{"formula": "Rb2Ag2NpTe4", "sg": "C2/m", "xc": "r2SCAN+rVV10", "distance to the next valence band of its spin [eV]": 0.36}
{"formula": "FeTiSbO6", "sg": "P-31c, trigonal", "xc": "r2SCAN+U", "distance to the next valence band of its spin [eV]": 0.03}
{"formula": "Na2RhTeO6", "sg": "R3, rhombohedral", "xc": "r2SCAN", "distance to the next valence band of its spin [eV]": 0.01}
{"formula": "Cs2NaZrI6", "sg": "C2/m, monoclinic", "xc": "r2SCAN+rVV10", "distance to the next valence band of its spin [eV]": 2.20}
{"formula": "cesium nickel chloride", "sg": "P63/mmc, hexagonal", "xc": "r2SCAN+U+rVV10", "distance to the next valence band of its spin [eV]": 0.00}
{"formula": "FeMoO4Cl", "sg": "P4/nmm, tetragonal", "xc": "r2SCAN+U", "distance to the next valence band of its spin [eV]": 0.00}
{"formula": "Cs2MnAlS4", "sg": "Fddd, orthorhombic", "xc": "r2SCAN+rVV10", "distance to the next valence band of its spin [eV]": 0.01}
{"formula": "CeCdAsO", "sg": "P4/nmm", "xc": "r2SCAN", "distance to the next valence band of its spin [eV]": 0.00}
{"formula": "Sr2MnNbO6", "sg": "I4/m, tetragonal", "xc": "r2SCAN+U", "distance to the next valence band of its spin [eV]": 1.72}
{"formula": "CsAcMnTe3", "sg": "P21/m, monoclinic", "xc": "r2SCAN+rVV10", "distance to the next valence band of its spin [eV]": 0.03}
{"formula": "Ra3IrO6", "sg": "C2/m, monoclinic", "xc": "r2SCAN", "distance to the next valence band of its spin [eV]": 0.02}
{"formula": "NbVO4", "sg": "P21/c", "xc": "r2SCAN+U", "distance to the next valence band of its spin [eV]": 0.00}
{"formula": "manganese carbodiimide", "sg": "R-3m, rhombohedral", "xc": "r2SCAN", "distance to the next valence band of its spin [eV]": 0.00}
{"formula": "V2Br5Cl", "sg": "P1", "xc": "r2SCAN+U+rVV10", "distance to the next valence band of its spin [eV]": 0.02}
{"formula": "Cu3O2(SO4)", "sg": "P21, monoclinic", "xc": "r2SCAN", "distance to the next valence band of its spin [eV]": 0.00}
{"formula": "nickel metaphosphate", "sg": "C2/c, monoclinic", "xc": "r2SCAN+U", "distance to the next valence band of its spin [eV]": 0.00}
{"formula": "LiEu2(CN2)I3", "sg": "Fd-3m", "xc": "r2SCAN", "distance to the next valence band of its spin [eV]": 0.00, "distance to the valence top of the other spin [eV]": 2.81}
{"formula": "CsFeI3", "sg": "C2/c, monoclinic", "xc": "r2SCAN+U+rVV10", "distance to the next valence band of its spin [eV]": 0.00}
{"formula": "Li2CuPdF6", "sg": "P1, triclinic", "xc": "r2SCAN", "distance to the next valence band of its spin [eV]": 0.24}
{"formula": "Tutton salt Rb2Co(SO4)2·6H2O", "xc": "r2SCAN+U", "distance to the next valence band of its spin [eV]": 0.00, "distance to the valence top of the other spin [eV]": 0.32}
{"formula": "Cs2LiEuCl6", "sg": "Fm-3m, cubic", "xc": "r2SCAN+rVV10", "distance to the next valence band of its spin [eV]": 0.00, "distance to the valence top of the other spin [eV]": 0.17}
{"formula": "eldfellite (sodium iron(III) sulfate)", "xc": "r2SCAN+U", "distance to the next valence band of its spin [eV]": 0.11}
{"formula": "Li4BiMnO6", "sg": "C2, monoclinic", "xc": "r2SCAN+U", "distance to the next valence band of its spin [eV]": 1.60}
{"formula": "MnP2O7", "sg": "P21, monoclinic", "xc": "r2SCAN+U", "distance to the next valence band of its spin [eV]": 0.00}